DFT results

SSeTi, 2D form, -1.5% in-plane uniaxial strain perpendicular to the shortest lattice vector by GGA-PBEsol (remark: doubtful) -> WF 5.42 eV
ReS5SeW2, 2D form by GGA-PBEsol (remark: doubtful) -> WF 3.76 eV
ZrMoSe4 (zirconium molybdenum selenide), 2D form, +2% in-plane uniaxial strain perpendicular to the shortest lattice vector by GGA-PBEsol -> WF 5.68 eV
S2Se2SnZr, 2D form, under an in-plane biaxial strain of -0.5% by GGA-PBE (remark: doubtful) -> WF 6.18 eV